First-principles data

NiAl in Pm-3m, cubic, kink in a step parallel to the [1-11] direction on the (110) facet, unreconstructed stepped (10 7 -2) surface, kink–kink distance 11.6 Å, terrace width 8.5 Å, kink enriched in aluminum by 0.5 atoms with respect to bulk and terrace stoichiometry, the Ni atom having 13 neighbours inside 2.98 Å | PBEsol | atomic shift from the bulk-truncated position perpendicular to the vicinal plane (positive toward the vacuum): -0.01 Å | mean signed deviation of bond lengths from their bulk values: 0.1 % | centre of the occupied d band (εd − EF): -2.33 eV
MoSi2, [1-10] step on the (110) surface, C11b-type, (3 3 -2) vicinal surface, terrace width 11.7 Å, unreconstructed one-layer-high step, edge termination most stable in PBEsol at mid-range μ, lowest-coordinated Si with CN = 5, non-stoichiometric with +1 Si per period beyond bulk and terrace content, Si site with CN = 7 (cutoff 3.13 Å) | PBEsol | atomic shift from the bulk-truncated position perpendicular to the vicinal plane (positive toward the vacuum): -0.06 Å | mean signed deviation of bond lengths from their bulk values: -1.5 %
Sc(11-20) slab in P6_3/mmc, hexagonal, outermost Sc atom of a relaxed 1×1 slab, thickness 16.7 Å, interlayer spacing 1.67 Å at the cleavage plane | r2SCAN (remark: a lower, probably false magnetic state was set aside) | out-of-plane displacement Δz from the bulk site (positive outward): -0.06 Å | lateral displacement relative to the bulk-terminated position: 0.09 Å | minimum Sc-Sc distance: 3.175 Å
WSi2, [1-11] step on the (110) surface, unreconstructed single-height step, C11b lattice, vicinal (4 3 -1) slab with 13.7 Å terraces, edge termination ranked second in PBEsol energy at midway μ, least coordinated atom Si (5 neighbours), off-stoichiometric with 1 extra Si atom per period, the Si atom having 9 neighbours inside 3.13 Å | PBEsol | atomic shift from the bulk-truncated position perpendicular to the vicinal plane (positive toward the vacuum): 0.20 Å | mean signed deviation of bond lengths from their bulk values: 1.8 %